Simulation summary

| Crystal | Symmetry | Case | Functional | Remark | ΔE<sub>f</sub> [eV/atom] |
|---|---|---|---|---|---|
| ScAl6BN8 | P3m1 | - | SevenNet-l3i5 (machine-learned potential) | - | -1.27 |
| Al<sub>4</sub>MoNb<sub>3</sub> | P-1 | - | SevenNet-0 (machine-learned potential) | - | -0.30 |
| C4Cl6 | C2/m | - | r2SCAN+D3(BJ) | - | 0.06 |
| Zn<sub>2</sub>Mo | Cmcm | - | GGA-PBEsol | - | 0.14 |
| Y2SiGe | Amm2 | - | WC | - | -0.96 |
| RuCoAs | F-43m | - | r²SCAN | - | 0.03 |
| Co4Au5 | I4/mmm | spins ferromagnetic | LDA | doubtful: it includes the strain energy of another functional's geometry | 0.25 |
| ScHf<sub>3</sub>Ge<sub>4</sub>Sb<sub>4</sub> | P-1 | - | PET-OMat-S (machine-learned potential) | - | -0.47 |